Calculated properties

Within BEEF-vdW, a Sb_Se center in monoclinic Cd₃SeTe₂ (space group Cc) (on 1 of 6 sublattice sites) (remark: doubtful: the moment doesn't fit the electron count, so bands are partly filled on this k-mesh) is found to have a net spin moment of the cell of 0.684 μB and a largest spin moment on one atom of 0.112 μB.

A Cl_O center in cubic Ba₂UNiO₆ (space group Fm-3m) (on 1 of 18 sublattice sites) was studied in GGA-PBEsol, where its net spin moment of the cell equals 7 μB and its largest spin moment on one atom equals 1.470 μB.

A Sn_V center in orthorhombic Cs₂AgVS₄ (space group Fddd) (16.7% Sn doping) was studied in GAM, where its net spin moment of the cell equals 0.992 μB and its largest spin moment on one atom equals 0.069 μB.

Within LAK, a La_Hf center in orthorhombic HfSnO₄ (space group Pmn2₁) (on 1 of 4 sublattice sites) (remark: doubtful: the moment doesn't fit the electron count, so bands are partly filled on this k-mesh) is found to have a net spin moment of the cell of 0.665 μB and a largest spin moment on one atom of 0.108 μB.

An Au_Cd center (site 4 of 7) in rhombohedral Cd₇Se₂Te₅ (space group R3m) (on 1 of 21 sublattice sites) was studied in r2SCAN meta-GGA (remark: doubtful: the moment doesn't fit the electron count, so bands are partly filled on this k-mesh), where its net spin moment of the cell equals 0.556 μB and its largest spin moment on one atom equals 0.100 μB.

A V_Hf (q = 0) center in tetragonal HfTi₃Zn₄ (space group P4/mmm) (cell size N_atoms = 32) was studied in r2SCAN meta-GGA (remark: doubtful: the moment doesn't fit the electron count, so bands are partly filled on this k-mesh), where its net spin moment of the cell equals 0.955 μB and its largest spin moment on one atom equals 0.662 μB.

Within vdW-DF2, a V_Pt (q = 0) center in trigonal Sn₃PtS₄Se₄ (space group P3m1) (cell size N_atoms = 48) (remark: doubtful: the moment doesn't fit the electron count, so bands are partly filled on this k-mesh) is found to have a net spin moment of the cell of 1.022 μB and a largest spin moment on one atom of 0.091 μB.

Ga substituting for C in Sr2CN2ClBr (space group Cm) (12.5% Ga) was studied in r2SCAN meta-GGA, where its net spin moment of the cell equals 1 μB and its largest spin moment on one atom equals 0.404 μB.

Within MVS, a Sb_Te center (site 1 of 5) in monoclinic Mg₂Cd₂ZnTe₅ (space group Cm) (on 1 of 15 sublattice sites) (remark: doubtful) is found to have a net spin moment of the cell of 1.015 μB.

Within DFT-LDA, a neutral Ti vacancy (site 1 of 3) in Rb2Ti6O13 (space group C2/m) (42-atom cell) is found to have a net spin moment of the cell of 2 μB and a largest spin moment on one atom of 0.992 μB.

Within r2SCAN+D3(BJ)-ATM, a Si_O center in orthorhombic AgNCO (space group Cmcm) (on 1 of 8 sublattice sites) is found to have a net spin moment of the cell of 2 μB and a largest spin moment on one atom of 0.168 μB.

A Cd_Cu center in 3R-YCuO₂ (on 1 of 7 sublattice sites) was studied in DFT-LDA (remark: doubtful), where its net spin moment of the cell equals 0.472 μB and its largest spin moment on one atom equals 0.091 μB.